When P substituting for Ti at the coincidence interface of C54 TiSi2(001) with Ru(0001) (one solute atom per 0.79 nm², matched at 1:3 surface cells, rotated by 29.9°, Ru strained by 2% and 1.4%, with a the shortest axis and c the longest) is calculated with GGA-PBEsol (remark: not checked against measurements; an idealized interface, with no sites tried inside the Ru), the energy change on moving the solute from a substitutional site in bulk TiSi₂ to the most stable segregation site is -2.08 eV.

We ran r2SCAN+rVV10 on substitutional W on a Si site at the C54 TiSi₂(001)/bilayer graphene coincidence interface (1 solute per 0.59 nm², 1:4 surface-cell match, 0.1° rotation, graphene strained -2.8% and -3.4%, a < b < c setting) (remark: not checked against measurements; an idealized interface, with no sites tried inside the graphene) and found that its energy change on moving the solute from a substitutional site in bulk TiSi₂ to the most stable segregation site is -1.75 eV.